Simulation summary

Fe2PI (P-6m2) by SCAN => electronic density of states near the Fermi level (within about 0.2 eV) 1.177 states/eV per atom, ⟨vF⟩ 2.259 10⁵ m/s, spin polarisation of the electronic states near the Fermi level -45.71 %, largest local spin magnetic moment μ_spin 2.593 μB